Calculated properties

Calculations on a Ni substitutional on B in cubic BN (charge -1, spin 1, about Cs symmetry, nucleus: N with 3 B at 1.50 to 1.51 Å and 1 Ni at 1.82 Å, 1.82 Å from the atom with the most spin, mean of 2 alike) with r2SCAN on HSE06 geometries (remark: in a test radical the isotropic part was over 25% off the all-electron value) yield an isotropic ¹⁴N hyperfine coupling a of 6.86 MHz and an axial ¹⁴N hyperfine coupling b (A∥ = a + 2b) of 3.82 MHz.
With PBEsol on HSE06 geometries, we obtain for a P substitutional on N adjacent to a P substitutional on N in alpha-GaN (charge +1, spin 1/2, about Cs symmetry, nucleus: N with 4 Ga at 1.92 to 1.96 Å, 3.3 Å from the atom with the most spin, mean of 2 alike) (remark: this charge is never the stable one) an isotropic ¹⁴N hyperfine coupling a of 6.62 MHz, an axial ¹⁴N hyperfine coupling b (A∥ = a + 2b) of 3.02 MHz, a quadrupole coupling eQVzz/h of ¹⁴N of 0.22 MHz and a net spin on the atom (in its Voronoi cell) of 0.060 electrons.
Calculations on a Sc substitutional on Al adjacent to a N vacancy defect in wurtzite AlN in P6_3mc (charge +2, spin 1/2, about Cs symmetry, nucleus: N with 4 Al at 1.84 to 1.92 Å, 3.65 Å from the atom with the most spin, mean of 2 alike) with HSE yield an isotropic ¹⁴N hyperfine coupling a of 7.01 MHz, an axial ¹⁴N hyperfine coupling b (A∥ = a + 2b) of 2.08 MHz, a quadrupole coupling eQVzz/h of ¹⁴N of 0.48 MHz, a field-gradient asymmetry η of 0.27, a net spin on the atom (in its Voronoi cell) of 0.039 electrons and a net s spin on the atom (in its PAW sphere) of 0.003 electrons.
With r2SCAN on HSE06 geometries, we obtain for Rh in an interstitial position in beta-Si3N4 (charge -2, spin 1/2, about C3h symmetry, nucleus: N with 3 Si at 1.73 to 1.74 Å, 6.0 Å from the atom with the most spin, mean of 6 alike) (remark: this charge is never the stable one; in a test radical the isotropic part was over 25% off the all-electron value) an isotropic ¹⁴N hyperfine coupling a of 1.74 MHz and an axial ¹⁴N hyperfine coupling b (A∥ = a + 2b) of 0.09 MHz.
With HSE, we obtain for N on O's site next to N on O's site in HfO2 in Pca21 (charge -1, spin 1/2, on the O site with 3 Hf at a mean 2.10 Å and the O site with 4 Hf at a mean 2.18 Å, about C1 symmetry, nucleus: N with 3 Hf at 2.10 to 2.17 Å, part of the defect and with the most spin) (remark: this charge is never the stable one; the electron may be partly the host's own) an isotropic ¹⁴N hyperfine coupling a of 19.5 MHz, an axial ¹⁴N hyperfine coupling b (A∥ = a + 2b) of 36.2 MHz, a quadrupole coupling eQVzz/h of ¹⁴N of 5.90 MHz, a field-gradient asymmetry η of 0.13, a net spin on the atom (in its Voronoi cell) of 0.816 electrons and a net s spin on the atom (in its PAW sphere) of 0.017 electrons.
With DD-PBE0 on HSE06 geometries, we obtain for F on O's site next to O on N's site in Si2N2O in Cmc21 (charge +1, spin 1/2, about C1 symmetry, nucleus: N with 3 Si at 1.71 to 1.74 Å, 1.71 Å from the atom with the most spin) (remark: this charge is never the stable one) an isotropic ¹⁴N hyperfine coupling a of 22.2 MHz, an axial ¹⁴N hyperfine coupling b (A∥ = a + 2b) of 2.35 MHz, a quadrupole coupling eQVzz/h of ¹⁴N of -2.26 MHz and a net spin on the atom (in its Voronoi cell) of 0.046 electrons.
Calculations on N on O's site next to Ti on Zr's site in monoclinic ZrO2 in P21/c (charge 0, spin 1/2, on the O site with 3 Zr at a mean 2.09 Å, about C1 symmetry, nucleus: N with 1 Ti at 1.96 Å and 2 Zr at 2.18 to 2.24 Å, part of the defect and with the most spin) with DD-PBE0 on HSE06 geometries (remark: this charge is never the stable one) yield an isotropic ¹⁴N hyperfine coupling a of 17.4 MHz, an axial ¹⁴N hyperfine coupling b (A∥ = a + 2b) of 35.9 MHz, a quadrupole coupling eQVzz/h of ¹⁴N of 6.01 MHz and a net spin on the atom (in its Voronoi cell) of 0.846 electrons.
With HSE, we obtain for Mo on In's site next to N on O's site in bixbyite In2O3 in Ia-3 (charge +1, spin 1/2, on the In site with 6 O at a mean 2.19 Å, about C1 symmetry, nucleus: N with 1 Mo at 1.76 Å and 3 In at 2.25 to 2.46 Å, part of the defect, 1.76 Å from the atom with the most spin) an isotropic ¹⁴N hyperfine coupling a of -5.35 MHz, an axial ¹⁴N hyperfine coupling b (A∥ = a + 2b) of 2.02 MHz, a quadrupole coupling eQVzz/h of ¹⁴N of -1.56 MHz, a field-gradient asymmetry η of 0.26, a net spin on the atom (in its Voronoi cell) of -0.065 electrons and a net s spin on the atom (in its PAW sphere) of -0.003 electrons.